First-principles data

- 3C-carborundum, interstitial Cu (Cu(i)), +1 charge state, 1 × 10²⁰ defects per cm³, excluding phonon scattering by free carriers: PBEsol (partly with r2SCAN force constants) + T-matrix and Boltzmann transport (remark: the same calculation in r2SCAN missed its lab check on dopants that give free carriers; the defect's scattering is probably a little low; may not be converged in the phonon mesh) lattice thermal conductivity at 300 K (free paths limited by boundaries to 20 nm) 29.7 W/(m K), lattice thermal conductivity at 300 K (free paths limited by boundaries to 100 nm) 64.6 W/(m K), lattice thermal conductivity at 300 K (free paths limited by boundaries to 1000 nm) 105 W/(m K)